First-principles data

We ran LDA on Ge2AsF [Pmn21, #31] (remark: doubtful: the gap is so narrow that the bands may be inverted) and found that its electron band mass is 0.21 m_0.
When Ba2AsVO6 [Amm2, #38] is calculated with PBEsol (remark: doubtful: the k-mesh, or the interpolation on it, may be too coarse), the largest atomic spin magnetic moment is 0.458 μB.
When CrAl2B6 (chromium aluminum boride) [R-3m, #166] is calculated with MACE-MPA-0 (machine-learned potential), the Voigt–Reuss–Hill shear modulus is 109.8 GPa, the E_Hill is 291.2 GPa, the C11 is 503.7 GPa, the C12 is 207.8 GPa, the C13 is 157.5 GPa and the C33 is 458.1 GPa.
When SrMgOTe [Cmcm, #63] is calculated with SevenNet-l3i5 (machine-learned potential) (remark: without LO-TO splitting), the highest optical phonon frequency at Γ is 621 cm⁻¹.